DFT results

| Formula | Symmetry | Theory | Result |
|---|---|---|---|
| Ba₂ZnO₃ | Cmcm | a symmetry test for piezoelectricity | largest harvesting figure e31,f²/ε 0.0 GPa; hydrostatic piezoelectric coefficient 0.0 pC/N; largest piezoelectric shear coefficient 0.0 pC/N; largest coupling of a shear thickness vibration 0.0 % |
| SrIBr | Pbcm | a symmetry test for piezoelectricity | largest harvesting figure e31,f²/ε 0.0 GPa; hydrostatic piezoelectric coefficient 0.0 pC/N; largest piezoelectric shear coefficient 0.0 pC/N; largest coupling of a shear thickness vibration 0.0 % |
| Sr2H3Br | P-3m1 | a symmetry test for piezoelectricity | largest harvesting figure e31,f²/ε 0.0 GPa; hydrostatic piezoelectric coefficient 0.0 pC/N; largest piezoelectric shear coefficient 0.0 pC/N; largest coupling of a shear thickness vibration 0.0 % |
| Na₅Li₄Ta₃S₁₂ | P2/c | a symmetry test for piezoelectricity | largest harvesting figure e31,f²/ε 0.0 GPa; hydrostatic piezoelectric coefficient 0.0 pC/N; largest piezoelectric shear coefficient 0.0 pC/N; largest coupling of a shear thickness vibration 0.0 % |
| Li₂HPO₄ | Pnma | a symmetry test for piezoelectricity | largest harvesting figure e31,f²/ε 0.0 GPa; hydrostatic piezoelectric coefficient 0.0 pC/N; largest piezoelectric shear coefficient 0.0 pC/N; largest coupling of a shear thickness vibration 0.0 % |
| K₂SnF₆ | P3̄m1 | a symmetry test for piezoelectricity | largest harvesting figure e31,f²/ε 0.0 GPa; hydrostatic piezoelectric coefficient 0.0 pC/N; largest piezoelectric shear coefficient 0.0 pC/N; largest coupling of a shear thickness vibration 0.0 % |
| TiSnO₄ | P2/c | a symmetry test for piezoelectricity | largest harvesting figure e31,f²/ε 0.0 GPa; hydrostatic piezoelectric coefficient 0.0 pC/N; largest piezoelectric shear coefficient 0.0 pC/N; largest coupling of a shear thickness vibration 0.0 % |
| Na₂PbSnF₆ | R3 | DFT (PBEsol) | largest harvesting figure e31,f²/ε 17.6 GPa |
| NaBaH3 | R-3c | a symmetry test for piezoelectricity | largest harvesting figure e31,f²/ε 0.0 GPa; hydrostatic piezoelectric coefficient 0.0 pC/N; largest piezoelectric shear coefficient 0.0 pC/N; largest coupling of a shear thickness vibration 0.0 % |
| LiGeBr₃ | Pnma | a symmetry test for piezoelectricity | largest harvesting figure e31,f²/ε 0.0 GPa; hydrostatic piezoelectric coefficient 0.0 pC/N; largest piezoelectric shear coefficient 0.0 pC/N; largest coupling of a shear thickness vibration 0.0 % |
| SrTiSiO₅ | C2/c | a symmetry test for piezoelectricity | largest harvesting figure e31,f²/ε 0.0 GPa; hydrostatic piezoelectric coefficient 0.0 pC/N; largest piezoelectric shear coefficient 0.0 pC/N; largest coupling of a shear thickness vibration 0.0 % |
| NaDyTi₂O₆ | P2₁/m | a symmetry test for piezoelectricity | largest harvesting figure e31,f²/ε 0.0 GPa; hydrostatic piezoelectric coefficient 0.0 pC/N; largest piezoelectric shear coefficient 0.0 pC/N; largest coupling of a shear thickness vibration 0.0 % |